## Mo(110), with half a layer of O in threefold hollows (2×1), surface Mo atom (bonded to O and 10 Mo, and to N of the adsorbate; 1.0 Å below the adsorbate-free surface's top heavy atom) beside the adsorbed product of the step SiMe3(NMe2) → SiMe3* + NMe2*, coverage 0.89 per nm²
RPBE ΔSCF on r2SCAN+rVV10 geometries results
remark: its lab check passed, but had no case like this; the product may have lower forms
Mo 3d5/2 core-level binding energy (CLBE, Fermi-level reference, aligned to one measured peak): 228.15 eV
ΔE$_{B}$(Mo 3d5/2) relative to the substrate line: 0.25 eV